Q: What does SevenNet-l3i5 (machine-learned potential) give for ordered W0.25Mo0.75 [P2/m] (remark: without LO-TO splitting)?
A: The top zone-centre optical mode is 212 cm^-1.

Task: estimate the GGA-PBE result for Ga2CS [R3m] (-1% axial strain in the [0001] direction) (remark: without LO-TO splitting).
Answer: top zone-centre optical mode 605 cm^-1

Q: What does GGA-PBE give for Au2CuIn [P4/mmm] (remark: without LO-TO splitting)?
A: The top zone-centre optical mode is 147 cm^-1.

Task: estimate the LDA result for the lead strontium hafnium oxide PbSrHf2O6 [Fm-3m] (cell parameters taken from PbSrTi2O6) (remark: without LO-TO splitting).
Answer: top zone-centre optical mode 1107 cm^-1

Q: What does PET-OMat-S (machine-learned potential) give for Ti2MnIr [P4/mmm] (remark: without LO-TO splitting)?
A: The top zone-centre optical mode is 379 cm^-1.

Task: estimate the PET-OMat-S (machine-learned potential) result for SrLi4Se2I2 [P4/mmm] (remark: without LO-TO splitting).
Answer: top zone-centre optical mode 384 cm^-1

Task: estimate the PET-OMat-S (machine-learned potential) result for the Ta-Co-Al compound Ta2CoAl [Pmmm] (remark: without LO-TO splitting).
Answer: top zone-centre optical mode 346 cm^-1

Task: estimate the LAK result for HfGeSi2O8 [Immm] (remark: without LO-TO splitting).
Answer: top zone-centre optical mode 938 cm^-1

Task: estimate the GGA-PBE result for InBP2 [P-4m2] (remark: without LO-TO splitting).
Answer: top zone-centre optical mode 629 cm^-1

Task: estimate the PET-OMAD-S (machine-learned potential) result for Hf2ZrNbN4 [Cmmm] (remark: without LO-TO splitting).
Answer: top zone-centre optical mode 560 cm^-1

Task: estimate the PET-MAD-S 1.6 (machine-learned potential) result for the Pt-Cu compound Pt3Cu [Pmmm] (remark: without LO-TO splitting).
Answer: top zone-centre optical mode 197 cm^-1

Q: What does SevenNet-0 (machine-learned potential) give for potassium bismuthate [R-3c] (remark: without LO-TO splitting)?
A: The top zone-centre optical mode is 553 cm^-1.

Experimentally, unstrained C (diamond, Fd-3m) has a highest zone-centre phonon of 1332 cm⁻¹ (single crystal, Raman).
Q: What does GGA-PBE give for cubic diamond (carbon) (-2% axial strain in the [001] direction) (remark: without LO-TO splitting)?
A: The top zone-centre optical mode is 1323 cm^-1.

Task: estimate the SevenNet-0 (machine-learned potential) result for GeSn2N4 [R3m] (remark: without LO-TO splitting).
Answer: top zone-centre optical mode 705 cm^-1

Task: estimate the PET-OMat-S (machine-learned potential) result for CoNiAl [Cm] (remark: without LO-TO splitting).
Answer: top zone-centre optical mode 369 cm^-1

Task: estimate the SevenNet-0 (machine-learned potential) result for the Mg-Cu-Au compound Mg2Cu3Au [R-3m] (remark: without LO-TO splitting).
Answer: top zone-centre optical mode 296 cm^-1